Simulation summary

crystal & symmetry & system & method & remark & result \\
\hline
B₅N₄As & Imm2 & Ge atom occupying a B lattice site (GeB) (next to 3 N), 1 in 25 & HSE06 & doubtful: the cell isn't fully relaxed & density of states within about 0.4 eV of the Fermi level 0.034 states/eV per atom \\
Sr2CoCuP2 & P-6m2 & (11-20) surface, 5.9 Å film & GGA-PBEsol & - & surface energy 1.13 J/m² \\
BaPdSi₃(100) slab & I4mm & 8.7 Å film & MS-PBEl & doubtful & density of states within about 0.2 eV of the Fermi level 0.371 states/eV per atom \\
Nb2Co7 & C2/m & - & BEEF-vdW & - & net moment 0.69 μB per atom \\
SnGe₆Si & Amm2 & neutral Ge monovacancy (VGe) (site 3 of 4), 32-atom cell, from the pure elements & SCAN+rVV10 & doubtful: it includes the strain energy of another functional's geometry & defect formation energy 3.00 eV \\
Ba₃Sr(001) slab & Cmcm & 13.7 Å film & HSE12s & - & density of states within about 0.2 eV of the Fermi level 1.231 states/eV per atom \\
Co₄AgAl₅ & P4/mmm & In atom occupying an Ag lattice site (InAg), 1 in 4 & GGA-PBEsol & - & substitution energy 1.05 eV \\
CaNbO3 & Pnma & (001) surface, 5.5 Å film & BLYP & - & work function 1.71 eV \\
YMoN3 & Ama2 & - & GW (G0W0 from r2SCAN) & - & computed widest gap near the Fermi level 1.890 eV; computed gap between filled and empty levels 1.890 eV \\
Ga3Al5P5As3 & Cm & Si substituting for Ga (site 3 of 3), 1 in 6 & HSE06 & - & substitution energy 1.72 eV \\
MgAu₂Bi(110) slab & P4/mmm & 7.3 Å film & HSE12s & - & density of states within about 0.2 eV of the Fermi level 0.346 states/eV per atom \\
Li₂MgCoN₂ & R3m & - & HSE06 & not the ground state & computed band gap 1.40 eV \\
Mo₂ZnO₄ & P-1 & neutral Mo monovacancy (VMo) (site 2 of 2), 42-atom cell & r²SCAN & - & mean outward shift of the defect site's first shell of neighbours 0.057 Å; largest shift of a host atom 0.846 Å \\
ZrMo₂Se₄Te₂ & - & nanosheet & r²SCAN & doubtful & work function 4.91 eV \\
Y2MnSe4 & I41/amd & - & mBEEF & - & largest spin moment on one atom 4.473 μB \\
Mg₂PdGa₈ & P4/mmm & - & r²SCAN & - & lattice constant a 4.185 Å; lattice constant c 11.09 Å \\